When Mg₃Ti₄Co₄Cu₃Sb₇ (R3) is calculated with DFT (r2SCAN), the formation energy is -0.43 eV per atom.
When MgMnAl₄Te₈ (P4̄) is calculated with DFT (r2SCAN), the crystal density is 4.40 g/cm³, the energy relative to the most stable decomposition products is 0 meV per atom and the cohesive energy of the solid is 3.32 eV per atom.
When LiSr6La2V3O16 (C2/m) is calculated with r2SCAN+U (remark: the magnetic order is undecided), the magnetic moment per atom is 0.07 μB per atom.
When Zr₂Co₅GeB₂ (P4/mbm) is calculated with DFT (r2SCAN), the modulus of elasticity in shear is 108 GPa and the tensile modulus is 276 GPa.
When InGa₃Sb₃As (R3m) is calculated with r2SCAN+rVV10, the modulus of elasticity in shear is 33 GPa and the tensile modulus is 83 GPa.
When Ga₂SeS (P3̄m1) is calculated with r2SCAN+rVV10, the modulus of elasticity in shear is 21 GPa and the tensile modulus is 53 GPa.
When SrLaAsTe (R3m) is calculated with hybrid DFT (HSE06), the calculated minimum direct band gap is 1.81 eV and the calculated band gap with SOC is 1.13 eV.
We ran DFT (r2SCAN) on chalcopyrite-type CuPN₂ and found that its clamped-ion permittivity ε∞ computed with the r2SCAN functional is 5.99.
When MgBe₂Te₃ (Cc) is calculated with HSEsol, the magnetic moment per atom is 0.00 μB per atom.
When MgCu₂Si₂ (I4/mmm) is calculated with DFT (r2SCAN), the volume is 14.9 Å3/atom.
When Sr₃O₂F₂ (R3̄m) is calculated with DFT (r2SCAN), the formation energy is -3.47 eV per atom.
When Hf₄TaC₄N (I4/m) is calculated with DFT (r2SCAN), the formation energy is -1.18 eV per atom.
We ran hybrid DFT (HSE06) on Fr₂O (Pnma) and found that its calculated bandgap energy is 1.87 eV.
When ZnTa₂O₆ (P321) is calculated with r2SCANh, the calculated minimum direct band gap is 4.75 eV, the crystal density is 8.43 g/cm³ and the energy relative to the most stable decomposition products is 38 meV per atom. Measurements on ZnTa2O6 (Pbcn) find a band gap of 4.36 eV.
When InBrF₂ (I4₁/amd) is calculated with hybrid DFT (HSE06), the calculated minimum direct band gap is 4.26 eV.
We ran r2SCAN+U on CsSr₇Cu₄(AsO₄)₇(SO₄) (Pm) and found that its magnetic moment per atom is 0.00 μB per atom.
When the (100) surface of Bi2MgS4 (Pnma) (another cut) is calculated with DFT (r2SCAN), the surface energy is 0.29 J/m2.
We ran r2SCAN+rVV10 on Ni₇PtGa₁₆S₃₂ (Cm) and found that its B0 is 46 GPa.
When LiCuMgSiSe4 (I-4) is calculated with r2SCAN+rVV10, the volume is 22.3 Å3/atom.
When Ti₂Os₃As (P3̄m1) is calculated with DFT (r2SCAN), the formation energy is -0.38 eV per atom.
When Os₂TaSi (Fm3̄m) is calculated with DFT (r2SCAN), the volume is 14.5 Å3/atom.
When Sn₂GeO₆ (Pbcn) is calculated with hybrid DFT (HSE06), the volume is 10.8 Å3/atom.
When Mg6Cd2Ti4O7 (P-3m1) is calculated with DFT (r2SCAN), the modulus of elasticity in shear is 89 GPa and the tensile modulus is 220 GPa.
When HfTa₂Co₂CuInSn₂ (Amm2) is calculated with DFT (r2SCAN), the modulus of elasticity in shear is 53 GPa and the tensile modulus is 143 GPa.